DFT results

crystal	case	theory	remark	C 1s BE (vs. E_vac of the adsorbate-free surface, one-point calibration to experiment) [eV]
pristine surface of amorphous Al₂O₃	C atom (bonded to 3 H, and to Al of the surface) of intact adsorbed InMe3, coverage 0.90 per nm²	HSE06 ΔSCF on r²SCAN+rVV10 geometries	its lab check passed, but had no case like this; one small patch, and a learned potential made the glass; partly dissociated, with a bond stretched by over 18%; at best metastable, as a reacted form is lower	289.34
(101) surface of α-cristobalite SiO₂ bearing 2.4 trimethylsiloxy and 2.4 OH groups per square nanometer	C atom (in a molecule with no bond to the surface; bonded to 3 H and C) of intact adsorbed Si(nPr)(OMe)3, coverage 0.61 per nm²	HSE06 ΔSCF on r²SCAN+rVV10 geometries	its lab check passed, but had no case like this; one of several forms of this termination	290.12
hydroxylated monoclinic ZrO2(-111), with 4.5 bridging OH per nm²	C atom (bonded to 3 F and C) of intact adsorbed CF3COOH, coverage 0.75 per nm²	HSE06 ΔSCF on r²SCAN+rVV10 geometries	its lab check passed, but had no case like this; at best metastable, as a reacted form is lower; a bond of the surface opens	297.03
clean (1̄11) face of HfO₂ in the monoclinic phase	C atom (in CH3S; bonded to 3 H and S) of reacted MeSH (split into CH3S (on Hf) and H (on O)), coverage 0.76 per nm²	PBEsol ΔSCF on r²SCAN+rVV10 geometries	its lab check passed, but had no case like this; other products may be lower	290.12